At the rev-vdW-DF2 level, ruthenium (10-11) substrate carrying an adsorbed layer of atomic carbon (periodic surface cell of 0.93 square nanometres) (remark: the surface itself rearranges) shows an integral formation energy per adsorbate at 11.9 nm⁻², CH4(g)/H2(g) references of 1.61 eV, an integral formation energy per adsorbate at 13.0 nm⁻², CH4(g)/H2(g) references of 1.65 eV and an integral formation energy per adsorbate at 15.1 nm⁻², CH4(g)/H2(g) references of 1.76 eV.
According to r2SCAN+rVV10//rev-vdW-DF2, I adlayer on the mixed Al/Sc-terminated Al3Sc(111) surface (periodic surface cell of 1.16 square nanometres) (remark: not checked against measurements) has an integral formation energy per adsorbate at 6.0 nm⁻², referred to gaseous I2 of -1.85 eV, an integral formation energy per adsorbate at 6.9 nm⁻², referred to gaseous I2 of -1.79 eV and an integral formation energy per adsorbate at 7.7 nm⁻², referred to gaseous I2 of -1.61 eV.
According to r2SCAN+rVV10//rev-vdW-DF2, an adlayer of N(CH3)2 on the Al termination of Al3Ta(110) (periodic surface cell of 1.4 square nanometres) (remark: not checked against measurements) has a ΔE_f per adsorbate at θ = 5.7 nm⁻² (ref. CH4(g), NH3(g), H2(g)) of 1.52 eV.
According to r2SCAN+rVV10//rev-vdW-DF2, an adlayer of atomic P on Si-terminated hexagonal MoSi2(10-11) (1.07 nm² cell) (remark: not checked against measurements; at best metastable in rev-vdW-DF2) has an integral formation energy per adsorbate at 16.9 nm⁻², PH3(g)/H2(g) references of -0.26 eV.
According to RPBE//rev-vdW-DF2, an adlayer of MeCp on Si-terminated HfSi(210) (axes b < c < a) (periodic surface cell of 1.07 square nanometres) (remark: not checked against measurements) has an integral formation energy per adsorbate at 0.9 nm⁻², CH4(g)/H2(g) references of 6.64 eV, an integral formation energy per adsorbate at 1.9 nm⁻², CH4(g)/H2(g) references of 6.78 eV, an integral formation energy per adsorbate at 2.8 nm⁻², CH4(g)/H2(g) references of 7.24 eV and an integral formation energy per adsorbate at 3.7 nm⁻², CH4(g)/H2(g) references of 7.58 eV.
According to rev-vdW-DF2, an adlayer of Cp on Rh(211) (periodic surface cell of 1.07 square nanometres) (remark: not checked against measurements; a forced packing, past saturation) has an integral formation energy per adsorbate at 4.7 nm⁻², CH4(g)/H2(g) references of 4.99 eV.
According to rev-vdW-DF2, adsorbed layer of C atoms on Si-terminated tetragonal WSi2(112) (periodic surface cell of 1.24 square nanometres) (remark: not checked against measurements) has an integral formation energy per adsorbate at 0.8 nm⁻², CH4(g)/H2(g) references of 2.14 eV.
According to RPBE//rev-vdW-DF2, an adlayer of acac on Ru/Si-terminated CsCl-type RuSi(110) (1.7 nm² cell, acac: acetylacetonate) (remark: not checked against measurements) has a ΔE_f per adsorbate at θ = 4.1 nm⁻² (ref. CH4(g), H2O(g), H2(g)) of 7.62 eV.
According to optB88-vdW//rev-vdW-DF2, an adlayer of atomic N on Si-terminated ZrSi2(021) (axes c < a < b) (0.92 nm² cell) (remark: not checked against measurements; the surface itself rearranges; lies above a mixture of thinner and denser layers in rev-vdW-DF2) has an integral formation energy per adsorbate at 6.6 nm⁻², referred to gaseous N2 of -1.07 eV, an integral formation energy per adsorbate at 8.7 nm⁻², referred to gaseous N2 of -1.03 eV, an integral formation energy per adsorbate at 10.9 nm⁻², referred to gaseous N2 of -1.12 eV and an integral formation energy per adsorbate at 16.4 nm⁻², referred to gaseous N2 of -1.11 eV.
At the r2SCAN+rVV10//rev-vdW-DF2 level, CHC-covered Ni/Si-terminated NiSi(111) (periodic surface cell of 1.16 square nanometres) (remark: not checked against measurements) shows an integral formation energy per adsorbate at 0.9 nm⁻², CH4(g)/H2(g) references of 3.21 eV.
At the rev-vdW-DF2 level, an adlayer of Cp on Mo/N-terminated β-Mo2N(001) (periodic surface cell of 1.62 square nanometres) (remark: not checked against measurements; a forced packing, past saturation; the program warned about an electronic state) shows an integral formation energy per adsorbate at 4.3 nm⁻², CH4(g)/H2(g) references of 4.73 eV and an integral formation energy per adsorbate at 5.6 nm⁻², CH4(g)/H2(g) references of 5.38 eV.
At the RPBE//rev-vdW-DF2 level, an adlayer of atomic H on Si-terminated CoSi2(111) (1.12 nm² cell) (remark: not checked against measurements) shows an integral formation energy per adsorbate at 21.5 nm⁻², referred to gaseous H2 of 0.01 eV and an integral formation energy per adsorbate at 23.3 nm⁻², referred to gaseous H2 of 0.07 eV.
According to r2SCAN+rVV10//rev-vdW-DF2, an adlayer of acac on Mo(111) (1.55 nm² cell, acac: acetylacetonate) (remark: not checked against measurements) has a ΔE_f per adsorbate at θ = 0.6 nm⁻² (ref. CH4(g), H2O(g), H2(g)) of 2.64 eV, a ΔE_f per adsorbate at θ = 1.9 nm⁻² (ref. CH4(g), H2O(g), H2(g)) of 2.50 eV, a ΔE_f per adsorbate at θ = 2.6 nm⁻² (ref. CH4(g), H2O(g), H2(g)) of 2.79 eV, a ΔE_f per adsorbate at θ = 3.2 nm⁻² (ref. CH4(g), H2O(g), H2(g)) of 3.09 eV and a ΔE_f per adsorbate at θ = 3.9 nm⁻² (ref. CH4(g), H2O(g), H2(g)) of 3.51 eV.
According to rev-vdW-DF2, NH-covered Co/Si-terminated CoSi(100) (periodic surface cell of 1.17 square nanometres) (remark: not checked against measurements; the surface itself rearranges; at best metastable in rev-vdW-DF2) has an integral formation energy per adsorbate at 15.4 nm⁻², NH3(g)/H2(g) references of 0.48 eV, an integral formation energy per adsorbate at 16.2 nm⁻², NH3(g)/H2(g) references of 0.51 eV and an integral formation energy per adsorbate at 17.1 nm⁻², NH3(g)/H2(g) references of 0.55 eV.
According to r2SCAN+rVV10//rev-vdW-DF2, an adlayer of dmap on Ni-terminated δ-Ni2Si(100) (axes b < a < c) (1.05 nm² cell, dmap: 1-dimethylamino-2-propoxide) (remark: not checked against measurements; a forced packing, past saturation) has an adsorbate formation energy, averaged over the adlayer at 4.8/nm², with respect to CH4(g), H2O(g), NH3(g) and H2(g) of 4.56 eV.
At the rev-vdW-DF2 level, an adlayer of SiH3 on Sc/Si-terminated ScSi(010) (axes c < a < b) (1.16 nm² cell) (remark: not checked against measurements) shows an integral formation energy per adsorbate at 6.0 nm⁻², SiH4(g)/H2(g) references of -0.70 eV, an integral formation energy per adsorbate at 6.9 nm⁻², SiH4(g)/H2(g) references of -0.56 eV and an integral formation energy per adsorbate at 7.7 nm⁻², SiH4(g)/H2(g) references of -0.48 eV.